First-principles data

Calculations on SSc<sub>4</sub> (No. 166) with HSE12s yield an electronic density of states near the Fermi level (within about 0.2 eV) of 1.069 states/eV per atom.

Calculations on the AlTi<sub>4</sub> (100) surface (No. 74) (4.4 Å thick layer) with rev-vdW-DF2 yield an electronic density of states near the Fermi level (within about 0.2 eV) of 2.008 states/eV per atom.